Within ωB97X-D3(BJ), the gas-phase PtF6 + CH3 → PtF5 + CH3F abstraction transition state (doublet-state reaction) (remark: spin-contaminated) is found to have an abs(ν_imag) of 26 1/cm, a total Hirshfeld charge of the reactant 1 fragment of 0.00 e and an excess of spin-up over spin-down electrons on the first reactant's atoms of 1.99.
gaseous HfF4⁺ (doublet, cation of: hafnium tetrafluoride) was studied in ωB97X-D3(BJ), where its shortest center-to-ligand Hf-F distance equals 1.852 Å, its largest Hf–F separation between centre and ligand equals 2.017 Å, its θ_min(F–Hf–F) equals 59 deg and its widest F–Hf–F angle equals 118 deg.
Substitutional Ag on the In site in zinc-blende InP was studied in r2SCAN+rVV10, where its Bader charge of the Ag atom in charge state -2 equals 0.13 e.
Within r2SCAN+rVV10, the reaction Y(acac)2* + F* → Y vacancy + YF(acac)2(g) at a top Y atom (originally bonded to 3 O and 3 F) on fluorinated bixbyite Y2O3(111), with 3.1 F per nm² (1.94 nm² cell) (remark: not checked against measurements; a state may be metastable) is found to have an energy cost of releasing the etch product from the surface into the gas phase of 7.02 eV.
A free-standing 4.12 nm thick (0001) film of WC in P-6m2 (29 atomic layers, both faces W-terminated, 300 K, current along [11-20]) was studied in RPBE on rescaled r2SCAN geometries (remark: not checked against measurements), where its width-normalised Sharvin conductance GSh/W equals 16.3 G₀/nm, its ballistic conductance per unit cross-sectional area equals 0.304 ×10¹⁵ S/m², its ballistic conductance per unit area relative to bulk equals 1.11 and its ratio of electrical conductivity to that of the bulk for a common constant relaxation time equals 1.09.
Within RPBE//rev-vdW-DF2, the reaction cyclo[C(CHCH2)CHCHCHCHCH]* → cyclo[C(CHCH)CHCHCHCHCH]* + H* on Mo(110) (remark: not checked against measurements) is found to have a reaction energy with each species adsorbed separately of -0.22 eV.
A C atom (in C12H13Ru; bonded to H, 2 C and Ru; C-C 1.44 to 1.52 Å, C-Ru 2.19 Å) of reacted (benzene)(1,3-cyclohexadiene)ruthenium (split into C12H13Ru (on Ru) and H (on Ru)) on clean (0001) surface of ruthenium (areal coverage of 0.99 per square nanometer) was studied in RPBE ΔSCF on r2SCAN+rVV10 geometries (remark: its lab check passed, but had no case like this; other products may be lower), where its C 1s XPS peak position on a Fermi-referenced binding-energy scale calibrated with one measured line equals 283.82 eV.
the gas-phase dissociative electron attachment e⁻ + SnMe(NMe2) → Sn(NMe2)⁻ + CH3 was studied in ωB97M-V//ωB97X-D3(BJ) (remark: not checked against measurements), where its reaction threshold energy from thermochemistry at 0 K equals 1.84 eV.
Within DFT-HSE06, interstitial O atom in a TaN(001)/amorphous HfO2/TaN(001) structure with 4.8 O/nm² added (at a depth of 3.2 Å into the electrode from interface 1, 8.0×10¹³ cm⁻²) (remark: one site in one model; includes a wider rearrangement of the stack; not checked against measurements) is found to have an E_f(EF,electrode) relative to molecular O2 of -1.77 eV.
Within HSE06 on r2SCAN geometries, an H atom (of a hydroxyl; nearest O at 0.978 and 1.93 Å; its O has Ga at 2.09 Å (which has 5 O), In at 2.22 Å (6 O), Ga at 2.30 Å (5 O)) at interstitial H (charge -1; as a hydroxyl; nearest metals Ga at 2.5 Å, In at 2.6 Å, Ga at 2.6 Å, In at 2.8 Å and Ga at 2.9 Å) in amorphous indium gallium oxide with an atomic In:Ga ratio of 1:2 (remark: such values missed their lab check, which had only other elements; a learned potential made the glass; metals trap two of the electrons, and in HSE06 such forms are almost never as stable as charge +1; includes a lasting rearrangement of the glass) is found to have a ²H quadrupolar coupling constant (C_Q) of 0.257 MHz and an electric field gradient asymmetry parameter of 0.07.
an anatase cell of 8 TiO2 units in which aluminum replaces 2 of the titanium atoms and 1 oxygen atom is missing (lowest arrangement found, (101) film at -2% biaxial strain, space group P-1) was studied in DFT-PBEsol (remark: not checked against measurements; the anatase cell is partly reconstructed; functionals give different space groups; for one orientation of the dopants), where its ω_min of the optical phonons at Γ (23-atom cell, nonanalytic term excluded) equals 56 1/cm and its Gamma-point frequency of the top optical branch (23-atom cell, nonanalytic term omitted) equals 935 1/cm.
Within DFT-HSE06, Zr2SbP in P6_3/mmc, hexagonal (relaxed using the r2SCAN functional) is found to have a product of bulk resistivity and electron mean free path for current along a, with constant mean free path of 36.2 ×10⁻¹⁶ Ω m², a (ρ₀λ)_c, constant mean free path of 48.5 ×10⁻¹⁶ Ω m² and a ratio λ/⟨σ⟩ of mean free path to direction-averaged conductivity (constant λ) of 39.6 ×10⁻¹⁶ Ω m².
Within LAK on r2SCAN geometries, a Ga atom (bonded to 4 O at 1.83 to 1.87 Å) (the lower in coupling of 2 such) in amorphous gallium zinc oxide with an atomic Ga:Zn ratio of 1:1 (quenched structure 2, no defects) (remark: such values missed their lab check; a learned potential made the glass) is found to have a quadrupole interaction constant C_Q of the ⁷¹Ga nucleus of -13.5 MHz.
Within r2SCAN+rVV10, HCl on F-terminated wurtzite ZnO(10-10), 11.9 F per nm² (molecularly adsorbed at 0.75 per nm²) (remark: not checked against measurements; the surface is metastable, as it has a lower form; at best metastable, as a reacted form is lower in r2SCAN+rVV10) is found to have an adsorption energy (negative if bound) of -0.46 eV.
Within rev-vdW-DF2, the reaction CH2CCHC* → CH2C* + CHC* on Si-terminated PtSi(011) (axes b < a < c) (remark: not checked against measurements; the surface itself rearranges) is found to have a reaction energy with each species adsorbed separately of 0.94 eV.
polar orthorhombic (Pca21) Hf0.5Zr0.5O2 with Ce on 3.12% of the cation sites (stress-free, one quasi-random Zr16Hf15CeO64 cell) was studied in HSE06 on r2SCAN+rVV10 geometries (remark: not checked against measurements), where its calculated bandgap energy (counting any defect levels) equals 4.0 eV.
Within transition-state theory on r2SCAN+rVV10, the reaction Si-CH3 + H2S → Si-SH + CH4 of one molecule with one Si-CH3 bond in hydrogenated a-SiCN containing 39 atom % H (Si36N22C28H54 supercell) (scissile bond of 1.87 Å chosen to give a low-energy transition structure, attacked Si center bearing 1 N and 3 C, departing C bearing 3 H and 1 Si, angled 111°, 111° and 112° from that bond) (remark: not checked against measurements; the glass is a bond-switching model; the highest of 2 saddles; a higher saddle may lie on the way; no tunnelling or back reaction) is found to have a log10 of the attempt frequency in s⁻¹ at 25 °C, including the zero-point energy factor of 13.4, a log10 of the rate constant in s⁻¹ from the pre-reaction complex at 400 °C of 0.9, a log10 of the reaction rate per bond in s⁻¹ at 400 °C, in equilibrium with the gas at 1 bar of -4.2, a log10 of the attempt frequency in s⁻¹ at 400 °C, including the zero-point energy factor of 12.9, a log10 of the rate constant in s⁻¹ from the pre-reaction complex at 900 °C of 5.8 and a log10 of the reaction rate per bond in s⁻¹ at 900 °C, in equilibrium with the gas at 1 bar of 0.3.
Within scalar-relativistic PBE0, an isolated pair of neutral Ge and In atoms (lowest electronic state found, head-on collision, by centre-of-mass energy) (remark: not checked against measurements) is found to have a distance of closest approach at 1000 eV of 0.641 Å.
A Si atom (in C5H15N2Si; bonded to 2 N and C, and to N of the surface) of the adsorbed product of the step N-H* + SiMe2(NMe2)2 → N-SiMe(NMe2)2* + CH4 on NH2- and NH-covered beta-phase Si3N4(0001) (6.0 and 6.0 per nm², respectively) (areal coverage of 0.67 per square nanometer) was studied in PBEsol ΔSCF on r2SCAN+rVV10 geometries (remark: not checked against measurements; the product may have lower forms), where its Si 2p3/2 core-level shift (CLS) referenced to Si with 2 N and 2 C bonded neighbours in an isolated SiMe2(NMe2)2 molecule equals -0.98 eV.
RuO4 adsorbed on a full inhibitor layer of butanoic acid (bound by nPrCOOH + OH* → C4H7O2* + H2O; 3.4 per nm²), less one molecule per cell, on amorphous SiO2 with 4.1 OH per nm² (1.45 nm² cell) was studied in optB88-vdW//r2SCAN+rVV10 (remark: not checked against measurements; one patch of a glass that a learned potential made; the slab has a lower form), where its non-dissociative adsorption energy (negative if bound) equals -0.58 eV.
Within ωB97M-V//ωB97X-D3(BJ), the gas-phase dissociation SiH3Cl⁺ → SiH3 + Cl⁺ (remark: not checked against measurements) is found to have a D(0 K) of 6.49 eV.
Within DFT-r2SCAN, H_i close to the Si(001)–Si3N4 boundary (1.6 Å into the Si from interface 2, bonded to 2 Si at charge +1, bonded to 1 Si at charge -1) (remark: one site in one model; shallow levels aren't counted) is found to have a stable defect charge state q from VBM to CBM of Si of 1 e.
A surface Co atom (bonded to 7 Si, and to S of the adsorbate; 0.3 Å below the adsorbate-free surface's top heavy atom) beside intact adsorbed H2S on Si-terminated bare CoSi2(111) surface (outermost trilayer Si-Co-Si) (areal coverage of 0.91 per square nanometer) was studied in r2SCAN on r2SCAN+rVV10 geometries (remark: at best metastable, as a reacted form is lower), where its ground-state partial charge on Co from Bader analysis equals -0.66 e and its QTAIM charge of Co in the presence of the core hole, including the hole's charge equals -0.46 e.
Within r2SCAN on r2SCAN+rVV10 geometries, the adsorbed product of the step Si-H* + MoO2Cl2 → Si-MoO2Cl* + HCl on Si(100)-(2×1), with one H on each dimer atom (coverage 0.85 per nm²) (remark: the product may have lower forms) is found to have a vacuum level with the adsorbate relative to that of the adsorbate-free surface of 0.41 eV.
TiH(NH2)Cl adsorbed on N/Ti-terminated TiN(100) was studied in RPBE//rev-vdW-DF2 (remark: the same calculation in rev-vdW-DF2 missed its lab check), where its formation energy w.r.t. Ti(s) + HCl(g) + NH3(g) + H2(g) equals -2.39 eV.
An O atom (bonded to 1 In and 2 Ga at 1.85 to 2.09 Å) in amorphous InGaZnO_x (In/Ga/Zn molar ratio 2/2/1) (quenched structure 5, no defects) was studied in r2SCAN with semicore states (remark: such values missed their lab check; a learned potential made the glass), where its ¹⁷O quadrupole coupling C_Q (eQV_zz/h) equals 5.68 MHz.
the gas-phase ligand exchange NbF5 + Al(CH3)2Cl → NbClF4 + Al(CH3)2F was studied in collision-limit rate theory on PBE0-D3(BJ)//ωB97X-D3(BJ) (remark: not checked against measurements; no saddle was found, and the real rate may be far lower; the pair may be trapped as a complex), where its log10 k∞ at 100 °C (upper limit, k∞ in cm³ molecule⁻¹ s⁻¹) equals -10.0, its log10 k∞ at 200 °C (upper limit, k∞ in cm³ molecule⁻¹ s⁻¹) equals -9.9, its log10 k∞ at 300 °C (upper limit, k∞ in cm³ molecule⁻¹ s⁻¹) equals -9.8 and its log10 k∞ at 400 °C (upper limit, k∞ in cm³ molecule⁻¹ s⁻¹) equals -9.7.
A Si atom (in C3H9Si; bonded to 3 C, and to O of the surface) of the adsorbed product of the step O-H* + SiMe3(NMe2) → O-SiMe3* + HNMe2 on a-HfO2 (6.7 OH/nm²) (areal coverage of 0.84 per square nanometer) was studied in r2SCAN on r2SCAN+rVV10 geometries (remark: one small patch, and a learned potential made the glass; the product may have lower forms), where its ground-state partial charge on Si from Bader analysis equals 2.90 e, its QTAIM charge of Si in the presence of the core hole, including the hole's charge equals 2.23 e and its adsorbate Bader electron gain in the core-hole state (overstates charge transfer) equals 0.24.
An ordered monolayer of the carboxylic acid C5H10O2 (R-COOH → RCOO* + H*, R = butyl, H* on a surface anion) on uncoated Cu2O(111) substrate was studied in BEEF-vdW on rev-vdW-DF2 geometries (remark: this kind of calculation missed its lab check; a non-stoichiometric surface may be more stable; at one density or more, not every molecule is bonded to the surface; at one density or more, protons moved, so the layer isn't quite the equation's product; at one density or more, includes a rearrangement of the surface), where its more stable of the coverages 3.23 and 4.84 by energy per molecule equals 3.23 molecules/nm².
TiO2 in the rutile structure with Al on 2 of the Ti sites and 1 O site left vacant in 16 formula units (most energetically favorable configuration examined, (001) film with +2% biaxial misfit strain, symmetry Cm, ideal rutile parent-cell axes a ≤ b) was studied in PBEsol on r2SCAN+rVV10 geometries (remark: this method missed its lab check; the rutile cell can't hold a distortion that may lower it), where its aa component of the electronic dielectric tensor equals 6.00, its ion-clamped dielectric constant along b equals 6.00 and its electronic (ion-clamped) permittivity along c equals 7.60.
Within HSE06 on r2SCAN geometries, an In atom (bonded to 5 O; to 6 O without the defect; 2.01 Å from the defect) at an O vacancy (charge 0; the missing O was bonded to 3 In; nearest metals In at 1.5 Å, In at 2.0 Å, In at 2.3 Å, In at 3.4 Å and In at 3.6 Å) in amorphous-phase In2O3 (remark: such values missed their lab check, which had only other elements; a learned potential made the glass; it may ionize in a larger cell) is found to have a ¹¹⁵In quadrupolar coupling constant C_Q of -194 MHz.
Within optB88-vdW//r2SCAN+rVV10, methoxo(methyl)bis(methylcyclopentadienyl)hafnium adsorbed on a full inhibitor layer of aniline (bound by aniline → C6H6N* + ½ H2; 5.4 per nm²), less one molecule per cell, on bare copper(111) (1.48 nm² of surface per supercell) (remark: not checked against measurements) is found to have a non-dissociative adsorption energy (negative if bound) of -0.84 eV.